First-principles data

r²SCAN+rVV10 run on ZrCl₄ adsorbed on a bare NiAl(110) slab, intact molecule, surface coverage 1.08 nm^-2 (remark: this method missed its lab check) finished: adsorption energy, defined as E(adsorbate/surface) − E(surface) − E(free adsorbate) = -1.73 eV
vdW-DF2 run on Si(OEt)4 adsorbed on Ru(0001), with a full layer of H in fcc hollows, intact molecule, surface coverage 0.99 nm^-2 (remark: not checked against measurements) finished: adsorption energy, defined as E(adsorbate/surface) − E(surface) − E(free adsorbate) = -0.80 eV
ωB97M-V//r²SCAN+rVV10 run on adsorbed HfCl₄ on CH₃-terminated amorphous SiO₂, with 4.1 CH₃ per nm² bonded to surface Si, intact molecule, surface coverage 0.69 nm^-2 (remark: not checked against measurements; one small patch, and a learned potential made the glass; at best metastable, as a reacted form is lower in r2SCAN+rVV10) finished: adsorption energy, defined as E(adsorbate/surface) − E(surface) − E(free adsorbate) = -1.07 eV
CCSD(T)-corrected RPA+rSE//r²SCAN+rVV10 run on InMe3 adsorbed on Si(111), with one H on each top Si atom, intact molecule, surface coverage 0.87 nm^-2 (remark: not checked against measurements) finished: adsorption energy, defined as E(adsorbate/surface) − E(surface) − E(free adsorbate) = -0.39 eV